{"compound": "clean Ge(001)-2×1", "system": "reaction H2S(g) → SH* + H* (dissociative adsorption) at the two atoms of one dimer (bare Ge and bare Ge), 2.56 nm² cell", "method": "RPBE//r2SCAN+rVV10", "remark": "r2SCAN+rVV10 missed its lab check on barriers", "activation barrier (from the adsorbed state) [eV]": 0.38, "transition-state energy (relative to the separated reactants) [eV]": 0.12, "reverse barrier [eV]": 1.14}
{"compound": "hydroxylated α-quartz SiO₂(101̄0) with 7.6 vicinal silanols nm⁻²", "system": "etch step (*O)3Si(OH) + HF(g) → (*O)2SiF(OH) + *OH (HF breaking the Si-O back bond, with a neighbouring group of the surface as the proton's relay), simulation box with 1.31 nm² in-plane area", "method": "HSE06-D3(BJ)//r2SCAN+rVV10 with a CCSD(T) cluster correction", "remark": "r2SCAN+rVV10 missed its lab check on barriers", "activation barrier (from the adsorbed state) [eV]": 2.35, "transition-state energy (relative to the separated reactants) [eV]": 1.74, "reverse barrier [eV]": 1.81}